First-principles data

Compound, Space group, System, Functional, Result, lab value
Cu2O (cuprous oxide), Pn-3m, "(001) biaxial strain, ε = +1.5%", PBEsol, calculated Eg^dir 0.474 eV, unstrained Cu2O (Pn-3m): band gap 2.1 eV (direct)
VIrSi2, Pmc21, "-3% biaxial strain in the (001) plane, other dimensions held", TPSS, average DOS within approximately ±0.2 eV of the Fermi level 0.466 states/eV per atom, -